Computed values

1. surface reaction CH2CHCH2_ads → CH2CHCH_ads + H_ads on single-crystal Mo(110): rev-vdW-DF2 (remark: not checked against measurements) reaction energy (each species adsorbed separately) -0.37 eV
2. AlN(0001) surface terminated by NH2 on three quarters of the top Al and by NH3 on the remaining quarter, reaction NH2* + Hacac → acac* + NH3 (Hacac = acetylacetone (enol)), 1.00 nm² surface unit cell: rev-vdW-DF2//r2SCAN+rVV10 (remark: not checked against measurements; the polar slab has an unscreened field) reaction energy (from the separated reactants to the separated products) 0.76 eV
3. the reaction CH2CHCH* → CH2CHC* + H* on Ru(0001): RPBE//rev-vdW-DF2 (remark: not checked against measurements) reaction energy (each species adsorbed separately) -0.34 eV
4. non-crystalline SiO2 with an areal fluorine density of 4.1 atoms nm⁻², reaction RuO4 → RuO4 (which only trades O with the surface, and is left with no bond to it), 1.45 nm² surface unit cell: optB88-vdW//r2SCAN+rVV10 (remark: not checked against measurements; a product has no bond to the surface, and might desorb; one patch of a glass that a learned potential made; other bonds change too; the slab has a lower form) reaction energy (from the separated reactants to the adsorbed products) -0.37 eV
5. reaction Al(Me-amd)Cl2* → Al(Me-amd)Cl* + Cl* on Al-terminated θ-CuAl2(001), Me-amd: N,N'-dimethylacetamidinate: RPBE//rev-vdW-DF2 (remark: this method puts whole depositions too far uphill) reaction energy (each species adsorbed separately) -0.23 eV
6. elementary step CH3C(C)(CH2)NH2* → CH3C(C)CH2* + NH2* on the Mo/N termination of β-Mo2N(001): optB88-vdW//rev-vdW-DF2 (remark: not checked against measurements) reaction energy (each species adsorbed separately) -0.54 eV
7. reaction Ir(Me-amd)(CO)2* + H* → Ir(CO)2* + HMe-amd* on Si-terminated IrSi(011) (axes b < a < c), HMe-amd: N,N'-dimethylacetamidine, Me-amd: N,N'-dimethylacetamidinate: r2SCAN+rVV10//rev-vdW-DF2 (remark: this method puts whole depositions too far uphill) reaction energy (each species adsorbed separately) -0.57 eV
8. pristine W(110), reaction BuPO3H2 → C4H10O3P* + H* (by C-H scission; BuPO3H2 = butylphosphonic acid), 1.13 nm² surface unit cell: r2SCAN+rVV10 (remark: not checked against measurements) reaction energy (from the separated reactants to the adsorbed products, with the surface annealed) -2.58 eV
9. fragmentation of surface-bound CH3OH into CH3 and OH adsorbates on NiSi(010) (Ni and Si in the terminating layer, unit cell edges b < a < c): rev-vdW-DF2 (remark: not checked against measurements) reaction energy (each species adsorbed separately) -1.74 eV
10. hydrogen-passivated (2×1) reconstruction of the silicon (001) surface, outside the reaction site, reaction AsH2* + H* → AsH* + H2(g) (elimination from an adsorbed fragment; the group's H leaves with the other site's H, and its As atom bonds to that site) at the two atoms of one dimer (Si-AsH2 and Si-H), surface cell area 2.36 nm²: RPBE//r2SCAN+rVV10 (remark: not checked against measurements) reaction energy (to the separated products) 0.78 eV, reaction energy (to the adsorbed products, before desorption) 0.83 eV, desorption energy of the gaseous product -0.06 eV
11. the reaction CH2CC* → CHCC* + H* on Rh(211): optB88-vdW//rev-vdW-DF2 (remark: not checked against measurements) reaction energy (each species adsorbed separately) 0.35 eV
12. the reaction Ni(iPr-dad)* → Ni(CH3CH(CH3)NCHCHNC(CH3)CH3)* + H* on Al/Ni-terminated NiAl(110), iPr-dad: 1,4-diisopropyl-1,4-diazabutadiene: optB88-vdW//rev-vdW-DF2 (remark: this method puts whole depositions too far uphill) reaction energy (each species adsorbed separately) 0.18 eV